First-principles data

According to r2SCAN meta-GGA, the orthorhombic Ba₂MgBi₂ (100) surface (#36) (film thickness 7.5 Å) has an electron affinity of 3.2 eV.
At the r2SCAN meta-GGA level, the trigonal Sn₃Ge₄C (112̄0) surface (#156) (film thickness 6.1 Å) (remark: doubtful) shows a density of states within about 0.2 eV of the Fermi level of 0.223 states/eV per atom.
According to r2SCAN meta-GGA, the monoclinic Nb₁₀C₇ (010) surface (#12) (film thickness 15.5 Å) (remark: doubtful: it includes the strain energy of another functional's geometry) has a surface energy of 2.8 J/m2.
According to r2SCAN meta-GGA, P substituting for Sb in cubic Ca₂Sb₂O₇ (#227) (substitution level 1/8) (remark: doubtful) has a substitution energy of -0.1 eV.
At the HSE06 hybrid DFT level, a neutral Bi interstitial in NiBi2O6 (Pnnm) (36-atom cell) shows a density of states within about 0.4 eV of the Fermi level of 0.120 states/eV per atom.
At the HSE06 hybrid DFT level, Zn substituting for Tl in trigonal BaTlAs (#156) (substitution level 1/9) shows a calculated gap between filled and empty levels of 0.000 eV.
According to HSE06 hybrid DFT, the rhombohedral AgCu₈ (101̄1) surface (#148) (film thickness 7.6 Å) has a calculated band gap of 0.0 eV.
According to r2SCAN meta-GGA, neutral interstitial Sr in rock-salt SrS (#225) (S-rich case, periodic cell with 32 atoms) has a defect formation energy of 9.6 eV.
According to DFT (PBEsol), orthorhombic Mg₂ZnCdS₃Se (#38) has an energy of formation of -1.0 eV/atom.
At the HSEsol level, tetragonal HfRuPdGa (#119) shows a density of states within about 0.2 eV of the Fermi level of 0.208 states/eV per atom and a mean Fermi velocity of 8.622 10⁵ m/s.
According to N12, a (112̄0) slab of Y₂CuAs₂ (~8 Å thick, indexed on the ordered crystal's axes) has a density of states within about 0.2 eV of the Fermi level of 0.575 states/eV per atom.
According to PET-OMat-S (machine-learned potential), the rhombohedral CdHg₂Zn₂S₅ (112̄0) surface (#160) (film thickness 6.0 Å) has a surface energy of 0.3 J/m2.